First-principles data

the gas-phase reaction SiH3Cl + HF → SiH3F + HCl by CCSD(T)//PBE0-D3(BJ) (remark: not checked against measurements; the barrier from the reactants' complex may be much higher) => one-step barrier height in enthalpy at 298 K with respect to the free reactants 114.5 kJ/mol
the gas-phase protolysis SiH2Cl2 + HI → SiH2ClI + HCl by PW6B95-D3(BJ)//ωB97X-D3(BJ) (remark: the same calculation in ωB97M-V missed its lab check on activation energies) => singlet TS enthalpy relative to isolated reactants (T = 298 K) 143.9 kJ/mol
gas-phase ligand exchange Rh(acac)(cod) + Si2H6 → RhH(cod) + CH3C(O)CHC(CH3)OSiH2SiH3, acac: acetylacetonate, cod: 1,5-cyclooctadiene by PW6B95-D3(BJ)//ωB97X-D3(BJ) (remark: not checked against measurements; the saddle lies below the separated products) => singlet TS enthalpy relative to isolated reactants (T = 298 K) 71.6 kJ/mol
gas-phase reaction Ru(allyl)2(cod) + H2 → Ru(allyl)H(cod) + propene, cod: 1,5-cyclooctadiene by PBE0-D3(BJ) (remark: not checked against measurements; oxidative addition wasn't searched) => one-step barrier height in enthalpy at 298 K with respect to the free reactants 104.3 kJ/mol, entropic term ΔS‡ of the one-step barrier at 298 K and 1 bar, measured from separated reactants -93 J/(mol K)
the gas-phase ligand exchange MoOF4 + SiH2Cl2 → MoOClF3 + SiH2ClF by r²SCAN-D4//ωB97X-D3(BJ) (remark: not checked against measurements) => singlet TS enthalpy relative to isolated reactants (T = 298 K) 49.9 kJ/mol
gas-phase reaction InCp + HF → InF + CpH by ωB97M(2)//PBE0-D3(BJ) (remark: not checked against measurements; the barrier from the reactants' complex may be much higher) => one-step barrier height in enthalpy at 298 K with respect to the free reactants 31.8 kJ/mol
homogeneous gas reaction in which SiHCl3 and SiH2Cl2 swap ligands to yield SiCl4 and SiH3Cl by CCSD(T)//ωB97X-D3(BJ) (remark: not checked against measurements) => singlet TS enthalpy relative to isolated reactants (T = 298 K) 195.7 kJ/mol
gas-phase protolysis CoCp2 + N2H4 → Co(NH2NH)Cp + CpH by r²SCAN-D4//ωB97X-D3(BJ) (remark: the same calculation in ωB97M-V missed its lab check on activation energies; the saddle lies below the separated products) => enthalpy of activation at 298 K (doublet pathway, from separated reactants) 87.2 kJ/mol